DFT results

compound & system & theory & mean length of its H-Cu bonds to the surface (before the kick) [Å] & Bader charge of the kicked H (before the kick) [e] & mean Bader charge of the Cu bonded to it (before the kick) [e] \\
\hline
pristine Cu(111) after an uptake of 13.7 H atoms nm⁻² & recoil ejection of H from the surface, outermost H atom with 3 H-Cu bonds to the surface, recoil along the outward surface normal, 0.66 nm² cell, 0 K & DFT-r2SCAN & 1.71 & -0.25 & 0.20 \\